| compound | space group | system | experimental value | method | remark | result |
|---|---|---|---|---|---|---|
| Pu2Ni2Sn | No. 127 | (100)-oriented surface, film thickness 7.0 Å | - | LDA | not the ground state | density of states N(E) averaged over approximately E_F ± 0.2 eV 3.593 states/eV per atom; electron spin polarization in an energy window around E_F 88.25 %; max. atomic spin moment m_s 4.936 μB |
| Rb2CrCl4 | No. 139 | - | ordered moment = 3.8 μB (K2NiF4 type, for Cr, 4.3 K, neutron scattering) | r2SCAN+rVV10 | - | density of states N(E) averaged over approximately E_F ± 0.2 eV 0.117 states/eV per atom; electron spin polarization in an energy window around E_F 100 %; max. atomic spin moment m_s 3.791 μB |
| BaIrAlO6 | No. 149 | (11-20)-oriented surface, film thickness 10.1 Å | - | HSEsol | - | calculated E_gap 1.1 eV |
| ZrNiGe | No. 186 | (10-10)-oriented surface, film thickness 7.1 Å | - | HSEsol | - | density of states N(E) averaged over approximately E_F ± 0.2 eV 0.384 states/eV per atom |